DFT results

Formula; Space group; System; Functional; d(O–Si) at the defect [Å]
alpha-quartz SiO2; P3221; Zr on Si's site next to interstitial O, charge -1, C1 symmetry; RPBE at r2SCAN's lattice; 1.798